1. MoRu4Al3 (P4/mmm): DFT-r2SCAN average volume per atom 13.6 Å3/atom
2. CdO (Fm-3m), +2.4% biaxial strain in the (001) plane, other dimensions held: WC DOS near EF (about ±0.2 eV) 0.230 states/eV per atom, average band velocity magnitude at EF 2.231 10⁵ m/s
3. Hf3TiCN3 (Pm-3m): DFT-HSE06 ΔHf -1.61 eV/atom
4. Zn2SeTe (#122): DFT (LDA) stiffness matrix element C13 50.60 GPa, stiffness matrix element C33 86.93 GPa, stiffness matrix element C44 39.08 GPa, Poisson's ratio (Voigt–Reuss–Hill average) 0.301, isotropic aggregate VP 4.196 km/s, transverse elastic wave velocity in the polycrystal 2.237 km/s